Formula; Case; Theory; Remark; Mean energy of the Te p level in the conduction band relative to the VBM [eV]; Bottom of the Te p level in the conduction band (above the valence band edge) [eV]; top of the Te p level in the conduction band above the valence band edge [eV]; Te p-level occupancy in the conduction band [%]; Share on Te of the Te p level in the conduction band [%]
Te-substituted diamond (Fd-3m, Te/(Te+C) = 3.12%, Te content 5.5×10²¹ cm⁻³); neutral dopants in a periodic supercell, lattice constants fixed at the undoped r2SCAN values, 3m site symmetry, without SOC; TASK on r²SCAN geometries; "not checked against measurements; another form is close in energy, and other methods may prefer it; its carriers are neither clearly free nor bound"; 5.04; 4.27; 5.70; 0.0; 31